First-principles data

IrPd (space group Pmmn) by r2SCAN -> compression modulus 267 GPa
C$_{18}$H$_{14}$N$_{4}$OS (space group P2$_{1}$) by r²SCAN+rVV10 -> 2p-projected electron count per C site in the occupied bands 2.7, occupied C 2p band centre relative to the VBM -5.66 eV, 1s-projected electron count per H site in the occupied bands 0.7, occupied H 1s band centre relative to the VBM -6.55 eV, 2p-projected electron count per O site in the occupied bands 4.6, occupied O 2p band centre relative to the VBM -3.60 eV